First-principles data

compound; space group; functional; ΔE_f [eV per atom]
trigonal Ti₃NbSn₂N₂; P3m1; r2SCAN; -1.04